Simulation summary

Within HSE06 (partly with r2SCAN force constants) + T-matrix and Boltzmann transport, Se on a lattice site in diamond cubic elemental silicon [Fd-3m] (charge state 0, 1×10²⁰ defects per cm³) (remark: the same calculation in r2SCAN missed its lab check; rough, as its electronic state depends on the k-points; the force constants are rough) is found to have a lattice thermal conductivity at 200 K of 98.5 W/(m K), a lattice thermal conductivity at 400 K of 56.0 W/(m K) and a lattice thermal conductivity at 600 K of 40.4 W/(m K). Ru on the Si site in 4H-carborundum (4H phase, 1×10²⁰ cm⁻³ defects on Si h sites, charge state +1, 1 unpaired spin each, without free-carrier scattering, orientationally averaged) was studied in r2SCAN + T-matrix and Boltzmann transport (remark: this method missed its lab check on dopants that give free carriers; the defect's scattering is probably a little low; leaves out scattering by the defect's spin or reorientation; rough, as its electronic state depends on the k-points; sensitive to a small gap between the defect's levels), where its lattice thermal conductivity at 200 K equals 261 W/(m K), its lattice thermal conductivity at 400 K equals 125 W/(m K) and its lattice thermal conductivity at 600 K equals 86.5 W/(m K).